Simulation summary

Rh5FeSc2B2 (space group #127) by r²SCAN => average atomic basin volume of scandium from Bader analysis 9.7 Å3, average atomic basin volume of iron from Bader analysis 11.1 Å3, average atomic basin volume of rhodium from Bader analysis 17.1 Å3, average atomic basin volume of boron from Bader analysis 7.5 Å3
Fe15Ge (space group #65) by r²SCAN => average atomic basin volume of iron from Bader analysis 11.6 Å3, average atomic basin volume of germanium from Bader analysis 14.7 Å3
VInI2F (space group #123) by r2SCAN+U+rVV10 => average atomic basin volume of indium from Bader analysis 28.9 Å3, average atomic basin volume of vanadium from Bader analysis 12.4 Å3, average atomic basin volume of iodine from Bader analysis 39.8 Å3, average atomic basin volume of fluorine from Bader analysis 15.3 Å3
SnGaPd4La2 (space group #164) by r²SCAN => average atomic basin volume of lanthanum from Bader analysis 21.7 Å3, average atomic basin volume of palladium from Bader analysis 21.6 Å3, average atomic basin volume of gallium from Bader analysis 18.4 Å3, average atomic basin volume of tin from Bader analysis 23.0 Å3
Ga2Mg5Ca (space group #71) by r²SCAN => average atomic basin volume of calcium from Bader analysis 17.0 Å3, average atomic basin volume of magnesium from Bader analysis 12.1 Å3, average atomic basin volume of gallium from Bader analysis 53.5 Å3
Cu3Ca4Sb8 (space group #115) by r2SCAN+rVV10 => average atomic basin volume of calcium from Bader analysis 14.3 Å3, average atomic basin volume of copper from Bader analysis 15.8 Å3, average atomic basin volume of antimony from Bader analysis 33.6 Å3
Ir5V4Ti (space group #51) by r²SCAN => average atomic basin volume of titanium from Bader analysis 8.9 Å3, average atomic basin volume of vanadium from Bader analysis 9.1 Å3, average atomic basin volume of iridium from Bader analysis 18.8 Å3
GaHf2Ge (space group #11) by r²SCAN => average atomic basin volume of hafnium from Bader analysis 15.6 Å3, average atomic basin volume of gallium from Bader analysis 19.9 Å3, average atomic basin volume of germanium from Bader analysis 21.8 Å3
Sn8FeCa4 (space group #25) by r²SCAN => average atomic basin volume of calcium from Bader analysis 15.0 Å3, average atomic basin volume of iron from Bader analysis 17.3 Å3, average atomic basin volume of tin from Bader analysis 33.6 Å3
C15H11NOS2 (space group #2) by r2SCAN+rVV10 => average atomic basin volume of carbon from Bader analysis 10.1 Å3, average atomic basin volume of hydrogen from Bader analysis 6.6 Å3, average atomic basin volume of oxygen from Bader analysis 17.7 Å3, average atomic basin volume of nitrogen from Bader analysis 15.8 Å3, average atomic basin volume of sulfur from Bader analysis 25.2 Å3
LiTlCd2Br6 (space group C2/c) by r2SCAN+rVV10 => average atomic basin volume of lithium from Bader analysis 4.0 Å3, average atomic basin volume of thallium from Bader analysis 31.1 Å3, average atomic basin volume of cadmium from Bader analysis 21.2 Å3, average atomic basin volume of bromine from Bader analysis 40.7 Å3
Fr2PuSe3 (space group C2/m) by r2SCAN+rVV10 => average atomic basin volume of francium from Bader analysis 43.3 Å3, average atomic basin volume of plutonium from Bader analysis 21.2 Å3, average atomic basin volume of selenium from Bader analysis 38.8 Å3
CoMnScP2 (space group #119) by r²SCAN => average atomic basin volume of scandium from Bader analysis 10.4 Å3, average atomic basin volume of manganese from Bader analysis 10.7 Å3, average atomic basin volume of cobalt from Bader analysis 11.3 Å3, average atomic basin volume of phosphorus from Bader analysis 15.8 Å3
Bi4Mg3Sr2 (space group #64) by r2SCAN+rVV10 => average atomic basin volume of strontium from Bader analysis 21.3 Å3, average atomic basin volume of magnesium from Bader analysis 8.1 Å3, average atomic basin volume of bismuth from Bader analysis 49.4 Å3
Ga3Ti4Zr2N3 (space group #15) by r²SCAN => average atomic basin volume of zirconium from Bader analysis 14.7 Å3, average atomic basin volume of titanium from Bader analysis 9.6 Å3, average atomic basin volume of gallium from Bader analysis 20.4 Å3, average atomic basin volume of nitrogen from Bader analysis 11.6 Å3
LaBN2 (space group #2) by r²SCAN => average atomic basin volume of lanthanum from Bader analysis 18.6 Å3, average atomic basin volume of boron from Bader analysis 2.1 Å3, average atomic basin volume of nitrogen from Bader analysis 15.1 Å3
Ba4OI6 (space group P63mc) by r2SCAN+rVV10 => average atomic basin volume of barium from Bader analysis 27.8 Å3, average atomic basin volume of oxygen from Bader analysis 17.8 Å3, average atomic basin volume of iodine from Bader analysis 49.8 Å3
AuPtZr (space group #63) by r²SCAN => average atomic basin volume of zirconium from Bader analysis 12.5 Å3, average atomic basin volume of platinum from Bader analysis 21.6 Å3, average atomic basin volume of gold from Bader analysis 20.1 Å3
C14H9BrO3S (space group P21) by r2SCAN+rVV10 => average atomic basin volume of carbon from Bader analysis 10.0 Å3, average atomic basin volume of hydrogen from Bader analysis 6.2 Å3, average atomic basin volume of oxygen from Bader analysis 15.1 Å3, average atomic basin volume of sulfur from Bader analysis 22.3 Å3, average atomic basin volume of bromine from Bader analysis 34.4 Å3
FeCoMg14O16 (space group #47) by r2SCAN+U => average atomic basin volume of magnesium from Bader analysis 4.5 Å3, average atomic basin volume of cobalt from Bader analysis 8.7 Å3, average atomic basin volume of iron from Bader analysis 8.9 Å3, average atomic basin volume of oxygen from Bader analysis 13.7 Å3
Ni3Ir2 (space group R-3m) by r²SCAN => average atomic basin volume of nickel from Bader analysis 10.7 Å3, average atomic basin volume of iridium from Bader analysis 15.1 Å3
Zn6RhMn (space group #187) by r²SCAN => average atomic basin volume of manganese from Bader analysis 12.8 Å3, average atomic basin volume of rhodium from Bader analysis 17.6 Å3, average atomic basin volume of zinc from Bader analysis 13.1 Å3
BaMg3Ag (space group P63/mmc) by r²SCAN => average atomic basin volume of barium from Bader analysis 32.6 Å3, average atomic basin volume of magnesium from Bader analysis 21.4 Å3, average atomic basin volume of silver from Bader analysis 44.8 Å3
NiV2O10Se2 (space group #2) by r2SCAN+U => average atomic basin volume of nickel from Bader analysis 8.7 Å3, average atomic basin volume of vanadium from Bader analysis 6.5 Å3, average atomic basin volume of selenium from Bader analysis 14.0 Å3, average atomic basin volume of oxygen from Bader analysis 13.0 Å3